Simulation summary

r2SCAN ΔSCF on r2SCAN+rVV10 geometries run on hydroxylated anatase TiO2(001) surface (4.7 terminal OH/nm²), C atom (bonded to 2 H and 2 C; one of 2 alike) of intact adsorbed BuOH, at a coverage of 0.78/nm² (remark: the real surface's full reconstruction is left out) finished: core-level C 1s binding energy (from the vacuum level of the adsorbate-free surface, calibrated to one measured line) = 290.33 eV